Simulation summary

formula; symmetry; case; method; remark; core-level Zn 2p binding-energy shift (relative to the perfect crystal) [eV]
IGZO; P2/m; Rh-on-Ga substitution (Rh_Ga), Ga and Zn ordered in rows, charge +2, atom: Zn with 5 O at 1.95 to 2.27 Å, 3.4 Å from the defect; PBEsol ΔSCF on r2SCAN geometries; "such values missed their lab check, which had only other elements; less sure, as charge may have moved towards the hole"; 0.82